Computed values

r2SCAN+U predicts that Cs₅Fe₂(N₃)F₁₀ [C2/m] has a magnetic moment per atom of 0.0 μB per atom.

r2SCAN+rVV10 predicts that NaCuS [P6₃/mmc] has a magnetic moment per atom of 0.0 μB per atom.

r2SCAN predicts that Sc₂Si₂B [Cmcm] has a magnetic moment per atom of 0.0 μB per atom.

r2SCAN predicts that Ba₂La₂Cu₂ZnSiO₁₀ [Fmm2] has a magnetic moment per atom of 0.0 μB per atom.